Simulation summary

According to r2SCAN+rVV10, ZnBe3MnS5 in P3m1 has a largest atomic moment of 3.96 μB, a magnetisation of 0.00 T and a lead of parallel spins over the best other order of -283 meV per magnetic atom. According to r2SCAN+rVV10, K2FeAuBr6 (potassium iron gold bromide) in P-1 has a largest atomic moment of 3.83 μB, a magnetisation of 0.00 T and a lead of parallel spins over the best other order of -69 meV per magnetic atom. According to DFT (r2SCAN), Sr3Os2Tc2O12 (strontium osmium technetium oxide) in R32 has a largest atomic moment of 1.43 μB and a magnetisation of 0.00 T. At the r2SCAN+rVV10 level, Cs2FeBr6 (cesium iron bromide) in Fm-3m shows a largest atomic moment of 3.60 μB, a magnetisation of 0.16 T, a size of the spin polarisation at Fermi level of 100 % and a lead of parallel spins over the best other order of 32 meV per magnetic atom. According to r2SCAN+U, Cs2NiCoO4 (cesium nickel cobalt oxide) in Cmc21 has a largest atomic moment of 2.71 μB, a magnetisation of 0.00 T and a lead of parallel spins over the best other order of -176 meV per magnetic atom. According to DFT (r2SCAN), LiMn2GeN in P4/mmm has a largest atomic moment of 3.07 μB, a magnetisation of 0.00 T, a size of the spin polarisation at Fermi level of 0.0 % and a lead of parallel spins over the best other order of -122 meV per magnetic atom. According to DFT (r2SCAN), RhRuO4 in Cmmm has a largest atomic moment of 0.39 μB, a magnetisation of 0.00 T, a size of the spin polarisation at Fermi level of 0.0 % and a lead of parallel spins over the best other order of -20 meV per magnetic atom. According to r2SCAN+U, Fe3CrO6 (iron chromium oxide) in C2 has a largest atomic moment of 3.90 μB, a magnetisation of 0.21 T and a lead of parallel spins over the best other order of -226 meV per magnetic atom. At the DFT (r2SCAN) level, LiFe3As2 (lithium iron arsenide) in P4mm shows a largest atomic moment of 3.11 μB, a magnetisation of 0.19 T, a size of the spin polarisation at Fermi level of 14 % and a lead of parallel spins over the best other order of -27.4 meV per magnetic atom. At the r2SCAN+U level, RbNi2F6 in Fd-3m shows a largest atomic moment of 1.44 μB, a magnetisation of 0.27 T, a size of the spin polarisation at Fermi level of 100 % and a lead of parallel spins over the best other order of 21.4 meV per magnetic atom. According to DFT (r2SCAN), KCuFeS2 (potassium copper iron sulfide) in Cm has a largest atomic moment of 3.22 μB, a magnetisation of 0.00 T and a lead of parallel spins over the best other order of -47 meV per magnetic atom. According to DFT (r2SCAN), the Ti-Fe-Al compound TiFe6Al6 in Immm has a largest atomic moment of 2.16 μB, a magnetisation of 0.79 T and a size of the spin polarisation at Fermi level of 17 %.